Manganese substituting for gallium in GaN (gallium(III) nitride) (charge 0, spin 2, about C3v symmetry, nucleus: Ga with 4 N at 1.95 to 1.96 Å, 3.17 Å from the atom with the most spin, mean of 3 alike) was studied in HSE06, where its quadrupole coupling eQVzz/h of ⁶⁹Ga equals 3.47 MHz, its field-gradient asymmetry η equals 0.18, its net spin on the atom (in its Voronoi cell) equals 0.003 electrons and its net s spin on the atom (in its PAW sphere) equals 0.001 electrons.
adsorbed [Al(CH$_3$CH(CH$_2$)CH$_3$)2(acac)] on the aluminum/cobalt-terminated (110) surface of CoAl (acac: acetylacetonate) was studied in rev-vdW-DF2, where its shortest bond from adsorbate H to surface Co equals 1.75 Å, its shortest bond from adsorbate C to surface Co equals 2.01 Å, its shortest bond from adsorbate O to surface Al equals 1.91 Å, its shortest bond from adsorbate C to surface Al equals 2.49 Å, its longest Al-C bond length within the adsorbate equals 1.99 Å and its longest C-C bond length within the adsorbate equals 1.54 Å.